Nb₂MoWSe₈ (Pmm2)
functional: PET-OMat-S (machine-learned potential)
remark: doubtful: it includes the strain energy of another functional's geometry
energy of mixing from NbMoSe4 and NbWSe4 in the Pmma structure: 0.011 meV/atom